Simulation summary

We ran transition-state theory on RPBE with r2SCAN+rVV10's prefactor on a single Pt adatom on Au(100) (remark: the same calculation in r2SCAN+rVV10 missed its lab check on barriers) and found that its surface-diffusion hop rate per path, lowest-barrier direction, 25 °C is 1e-06 s⁻¹, its surface-diffusion hop rate per path, lowest-barrier direction, 100 °C is 0.0051 s⁻¹, its surface-diffusion hop rate per path, lowest-barrier direction, 250 °C is 83 s⁻¹ and its surface-diffusion hop rate per path, lowest-barrier direction, 400 °C is 18000 s⁻¹.

We ran transition-state theory on PBEsol on an isolated Ir atom on a single MoTe2 layer (remark: the same calculation in r2SCAN+rVV10 missed its lab check on barriers; the prefactor is assumed, and may be tenfold off) and found that its surface-diffusion hop rate per path, lowest-barrier direction, 25 °C is 1.4e-07 s⁻¹, its surface-diffusion hop rate per path, lowest-barrier direction, 100 °C is 0.0015 s⁻¹, its surface-diffusion hop rate per path, lowest-barrier direction, 250 °C is 68 s⁻¹ and its surface-diffusion hop rate per path, lowest-barrier direction, 400 °C is 28000 s⁻¹.

We ran transition-state theory on HSE06//r2SCAN+rVV10 with r2SCAN+rVV10's prefactor on a lone Pd adatom on an octahedrally coordinated (1T) PtS2 monolayer (remark: the same calculation in r2SCAN+rVV10 missed its lab check on barriers; only a scale, as the barrier is under 3 kT) and found that its surface-diffusion hop rate per path, lowest-barrier direction, 25 °C is 5.1e+11 s⁻¹, its surface-diffusion hop rate per path, lowest-barrier direction, 100 °C is 5.8e+11 s⁻¹, its surface-diffusion hop rate per path, lowest-barrier direction, 250 °C is 6.7e+11 s⁻¹ and its surface-diffusion hop rate per path, lowest-barrier direction, 400 °C is 7.2e+11 s⁻¹.

We ran transition-state theory on r2SCAN+rVV10 on a single Zn atom adsorbed on Si(111) with a monolayer of F (one atop each top-layer Si atom) (remark: this method missed its lab check on barriers; an idealized termination; the prefactor is assumed, and may be tenfold off; only a scale, as the barrier is under 3 kT) and found that its surface-diffusion hop rate per path, lowest-barrier direction, 25 °C is 3.6e+12 s⁻¹, its surface-diffusion hop rate per path, lowest-barrier direction, 100 °C is 5e+12 s⁻¹, its surface-diffusion hop rate per path, lowest-barrier direction, 250 °C is 8e+12 s⁻¹ and its surface-diffusion hop rate per path, lowest-barrier direction, 400 °C is 1.1e+13 s⁻¹.

When a lone Ag adatom on an octahedrally coordinated (1T) HfS2 monolayer is calculated with transition-state theory on r2SCAN+rVV10 (remark: this method missed its lab check on barriers; may depend on the cell and k-mesh; only a scale, as the barrier is under 3 kT), the surface-diffusion hop rate per path, lowest-barrier direction, 400 °C is 9.1e+10 s⁻¹.

When a single Au adatom on clean GaAs(110) is calculated with transition-state theory on PBEsol with r2SCAN+rVV10's prefactor (remark: the same calculation in r2SCAN+rVV10 missed its lab check on barriers; only a scale, as the barrier is under 3 kT), the surface-diffusion hop rate per path, lowest-barrier direction, 25 °C is 2.5e+11 s⁻¹, the surface-diffusion hop rate per path, lowest-barrier direction, 100 °C is 3.5e+11 s⁻¹, the surface-diffusion hop rate per path, lowest-barrier direction, 250 °C is 5e+11 s⁻¹ and the surface-diffusion hop rate per path, lowest-barrier direction, 400 °C is 6.2e+11 s⁻¹.

When a single fluorine atom on the (100) face of rhodium is calculated with transition-state theory on PBEsol with r2SCAN+rVV10's prefactor (remark: the same calculation in r2SCAN+rVV10 missed its lab check on barriers), the surface-diffusion hop rate per path, lowest-barrier direction, 25 °C is 3.8e+09 s⁻¹, the surface-diffusion hop rate per path, lowest-barrier direction, 100 °C is 1.7e+10 s⁻¹, the surface-diffusion hop rate per path, lowest-barrier direction, 250 °C is 9.6e+10 s⁻¹ and the surface-diffusion hop rate per path, lowest-barrier direction, 400 °C is 2.5e+11 s⁻¹.

We ran transition-state theory on RPBE with r2SCAN+rVV10's prefactor on a single Pd adatom on clean TaC(100) (remark: the same calculation in r2SCAN+rVV10 missed its lab check on barriers) and found that its surface-diffusion hop rate per path, lowest-barrier direction, 25 °C is 980000 s⁻¹, its surface-diffusion hop rate per path, lowest-barrier direction, 100 °C is 1.3e+07 s⁻¹, its surface-diffusion hop rate per path, lowest-barrier direction, 250 °C is 2.6e+08 s⁻¹ and its surface-diffusion hop rate per path, lowest-barrier direction, 400 °C is 1.4e+09 s⁻¹.

When a single Sb adatom on monolayer 1T-SnS2 is calculated with transition-state theory on rev-vdW-DF2 with r2SCAN+rVV10's prefactor (remark: the same calculation in r2SCAN+rVV10 missed its lab check on barriers), the surface-diffusion hop rate per path, lowest-barrier direction, 25 °C is 4e+09 s⁻¹, the surface-diffusion hop rate per path, lowest-barrier direction, 100 °C is 1.9e+10 s⁻¹, the surface-diffusion hop rate per path, lowest-barrier direction, 250 °C is 1.1e+11 s⁻¹ and the surface-diffusion hop rate per path, lowest-barrier direction, 400 °C is 3e+11 s⁻¹.

We ran transition-state theory on r2SCAN+rVV10 on a single iron atom on the (211) face of molybdenum (remark: this method missed its lab check on barriers; the slab's magnetism may be an artefact) and found that its surface-diffusion hop rate per path, lowest-barrier direction, 25 °C is 12000 s⁻¹, its surface-diffusion hop rate per path, lowest-barrier direction, 100 °C is 590000 s⁻¹, its surface-diffusion hop rate per path, lowest-barrier direction, 250 °C is 4.9e+07 s⁻¹ and its surface-diffusion hop rate per path, lowest-barrier direction, 400 °C is 5.7e+08 s⁻¹.

When an isolated Fe atom on Ru(0001) precovered with 1 ML of fcc-site H is calculated with transition-state theory on rev-vdW-DF2 with r2SCAN+rVV10's prefactor (remark: the same calculation in r2SCAN+rVV10 missed its lab check on barriers), the surface-diffusion hop rate per path, lowest-barrier direction, 25 °C is 150000 s⁻¹, the surface-diffusion hop rate per path, lowest-barrier direction, 100 °C is 4.6e+06 s⁻¹, the surface-diffusion hop rate per path, lowest-barrier direction, 250 °C is 2.3e+08 s⁻¹ and the surface-diffusion hop rate per path, lowest-barrier direction, 400 °C is 2e+09 s⁻¹.

We ran transition-state theory on r2SCAN+rVV10 on a single Cu adatom on monolayer WS2 (remark: this method missed its lab check on barriers) and found that its surface-diffusion hop rate per path, lowest-barrier direction, 25 °C is 2.5e+08 s⁻¹, its surface-diffusion hop rate per path, lowest-barrier direction, 100 °C is 1.8e+09 s⁻¹, its surface-diffusion hop rate per path, lowest-barrier direction, 250 °C is 1.7e+10 s⁻¹ and its surface-diffusion hop rate per path, lowest-barrier direction, 400 °C is 5.9e+10 s⁻¹.

When a single platinum atom on the (0001) face of zinc is calculated with transition-state theory on RPBE (remark: the same calculation in r2SCAN+rVV10 missed its lab check on barriers; the adatom is metastable, as it's lower once it enters or rearranges the surface; the prefactor is assumed, and may be tenfold off), the surface-diffusion hop rate per path, lowest-barrier direction, 25 °C is 9.7e+09 s⁻¹, the surface-diffusion hop rate per path, lowest-barrier direction, 100 °C is 4.5e+10 s⁻¹ and the surface-diffusion hop rate per path, lowest-barrier direction, 250 °C is 2.7e+11 s⁻¹.

When a single Y adatom on Pd(111) is calculated with transition-state theory on PBEsol (remark: the same calculation in r2SCAN+rVV10 missed its lab check on barriers; only a scale, as the barrier is under 3 kT), the surface-diffusion hop rate per path, lowest-barrier direction, 250 °C is 1.4e+11 s⁻¹ and the surface-diffusion hop rate per path, lowest-barrier direction, 400 °C is 2.5e+11 s⁻¹.

When a single oxygen atom on the (110) face of niobium is calculated with transition-state theory on RPBE with r2SCAN+rVV10's prefactor (remark: the same calculation in r2SCAN+rVV10 missed its lab check on barriers), the surface-diffusion hop rate per path, lowest-barrier direction, 25 °C is 81000 s⁻¹, the surface-diffusion hop rate per path, lowest-barrier direction, 100 °C is 3.2e+06 s⁻¹, the surface-diffusion hop rate per path, lowest-barrier direction, 250 °C is 2.1e+08 s⁻¹ and the surface-diffusion hop rate per path, lowest-barrier direction, 400 °C is 2.1e+09 s⁻¹.

When a single Cu adatom on Ag(111) under 3% of biaxial compression is calculated with transition-state theory on r2SCAN+rVV10 (remark: not checked against measurements; only a scale, as the barrier is under 3 kT), the surface-diffusion hop rate per path, lowest-barrier direction, 25 °C is 1.8e+11 s⁻¹, the surface-diffusion hop rate per path, lowest-barrier direction, 100 °C is 2.8e+11 s⁻¹, the surface-diffusion hop rate per path, lowest-barrier direction, 250 °C is 4.9e+11 s⁻¹ and the surface-diffusion hop rate per path, lowest-barrier direction, 400 °C is 6.7e+11 s⁻¹.